- reaction SiH3CH3* → CH3* + SiH3* on Si-terminated PtSi(011) (axes b < a < c) precovered with 5.1 F per nm², in-plane cell area 1.58 nm²: harmonic transition-state theory on RPBE//rev-vdW-DF2 (remark: the surface itself rearranges; the layer rearranges into a higher form than its reference, and a lower one may exist) log10 of the reverse reaction rate per site in s⁻¹ at unit coverages and 300 °C -5.9
- reaction AlH(CH₃)₂* → Al(CH₃)₂* + H* on Al/Ni-terminated NiAl(110) precovered with 3.7 (Cp) per nm², in-plane cell area 1.64 nm²: harmonic transition-state theory on RPBE//rev-vdW-DF2 (remark: an adsorbed state may be short-lived; the layer rearranges into a higher form than its reference, and a lower one may exist) log10 of the reverse reaction rate per site in s⁻¹ at unit coverages and 300 °C 12.3
- decomposition of adsorbed SiICH₂CHCH₂ to adsorbed CH₂CHCH₂ and adsorbed SiI on Co/Si-terminated CoSi₂(110): harmonic transition-state theory on optB88-vdW//rev-vdW-DF2 (remark: the same calculation in rev-vdW-DF2 missed its lab check on barriers) log10 of the reverse reaction rate per site in s⁻¹ at unit coverages and 300 °C 5.1
- SiH₂Cl₂* → SiH₂Cl* + Cl* step on NiSi₂(111) with Si termination and 8.7 Cl per nm² preadsorbed, in-plane cell area 1.15 nm²: harmonic transition-state theory on rev-vdW-DF2 (remark: this method missed its lab check on clean surfaces' barriers; the surface itself rearranges; the layer rearranges into a higher form than its reference, and a lower one may exist; the barrier may be too high, as the path starts above the reactants' lowest state) log10 of the reverse reaction rate per site in s⁻¹ at unit coverages and 300 °C 0.8
- reaction Al(EtCp)(CH3)2* → Al(CH3)2* + (EtCp)* on Al-terminated Ni2Al3(10-11): harmonic transition-state theory on rev-vdW-DF2 (remark: this method missed its lab check on barriers) log10 of the reverse reaction rate per site in s⁻¹ at unit coverages and 300 °C 7.0, reactive sticking coefficient at 300 °C (log10) 0.0
- reaction Rh(EtCp)(cod)* + O* → Rh(cyclo[C(CHCH3)CHCHCHCH])(cod)* + OH* on Rh(111), cod: 1,5-cyclooctadiene: harmonic transition-state theory on rev-vdW-DF2 (remark: this method missed its lab check on barriers; an adsorbate's ring lies on the surface, and has nearly left its metal; the barrier may be too low, as DFT didn't follow the whole path) log10 of the reverse reaction rate per site in s⁻¹ at unit coverages and 300 °C -8.1
- reaction Ru(C2H5)Cp(CO)2* + O* → Ru(cyclo[CCHCHCHCH])(C2H5)(CO)2* + OH* on Ru(10-11): harmonic transition-state theory on r2SCAN+rVV10//rev-vdW-DF2 (remark: the same calculation in rev-vdW-DF2 missed its lab check on barriers; a ligand is bound by another atom than usual; an adsorbate's ring lies on the surface, and has nearly left its metal) log10 of the reverse reaction rate per site in s⁻¹ at unit coverages and 300 °C -4.6
- reaction SiH₂Cl₂* → SiHCl₂* + H* on Si-terminated IrSi(011) (axes b < a < c) precovered with 8.9 Cl per nm², in-plane cell area 1.57 nm²: harmonic transition-state theory on optB88-vdW//rev-vdW-DF2 (remark: the same calculation in rev-vdW-DF2 missed its lab check on clean surfaces' barriers; the layer rearranges into a higher form than its reference, and a lower one may exist; an adsorbed state may be short-lived) log10 of the reverse reaction rate per site in s⁻¹ at unit coverages and 300 °C 0.2
- Si₂H₆* + Br* ⟶ SiH₃SiH₂* + HBr* over the Si-terminated tetragonal-phase MoSi₂(112) slab precovered with 6.5 Br atoms per nm², in-plane cell area 1.24 nm²: harmonic transition-state theory on rev-vdW-DF2 (remark: this method missed its lab check on clean surfaces' barriers; the surface itself rearranges; the layer rearranges into a higher form than its reference, and a lower one may exist; the layer has a lower arrangement that the search missed; the barrier may be too high, as the path starts above the reactants' lowest state) log10 of the reverse reaction rate per site in s⁻¹ at unit coverages and 300 °C 1.9
- CH₃CH₂I(ads) → CH₃CHI(ads) + H(ads) on Mo(110) at an I precoverage of 5.3 nm⁻², in-plane cell area 1.12 nm²: harmonic transition-state theory on optB88-vdW//rev-vdW-DF2 (remark: the same calculation in rev-vdW-DF2 missed its lab check on clean surfaces' barriers; the layer rearranges into a higher form than its reference, and a lower one may exist; the barrier may be too high, as the path starts above the reactants' lowest state) log10 of the reverse reaction rate per site in s⁻¹ at unit coverages and 300 °C 7.0
- SiH₄* dissociation into SiH₃* and H* on the Si-terminated (112) surface of tetragonal WSi₂ with 14.5 preadsorbed O atoms per nm², in-plane cell area 1.24 nm²: harmonic transition-state theory on rev-vdW-DF2 (remark: this method missed its lab check on clean surfaces' barriers; the surface itself rearranges; the layer rearranges into a lower form than its reference; the layer has a lower arrangement that the search missed; the barrier may be too high, as the path starts above the reactants' lowest state; the layer rearranges into a higher form than its reference, and a lower one may exist; may include a further rebuilding of the surface) log10 of the reverse reaction rate per site in s⁻¹ at unit coverages and 300 °C -7.0
- dissociation of SiH₃CH₃* into CH₃* and SiH₃* on the Si-terminated NbSi₂(101̄2) slab precovered by CH₃O at 7.8 per nm², in-plane cell area 1.53 nm²: harmonic transition-state theory on optB88-vdW//rev-vdW-DF2 (remark: the same calculation in rev-vdW-DF2 missed its lab check on clean surfaces' barriers; the surface itself rearranges; the layer rearranges into a higher form than its reference, and a lower one may exist; only an estimate, as no saddle converged) log10 of the reverse reaction rate per site in s⁻¹ at unit coverages and 300 °C -0.2, log₁₀ of the reaction probability per gas-surface collision at 300 °C, without blocking by the layer -24.1